Calculated properties

## GaScO$_3$ in Pcca, no. 54
DFT (PBEsol) results
incompressibility: 123 GPa

## Sn$_2$VS$_3$Se$_3$ in R3, no. 146
r2SCAN meta-GGA results
N(E) within ~0.2 eV of E$_F$: 0.279 states/eV per atom

## RuTa$_5$ in Cmmm, no. 65, under uniaxial strain of +4.5% in the [100] direction
DFT-LDA results
calculated E$_{gap}$: 0.00 eV

## GaIn$_2$ScN$_4$ in Pmm2, no. 25
HSE06 hybrid DFT results
volume: 11.5 A^3/atom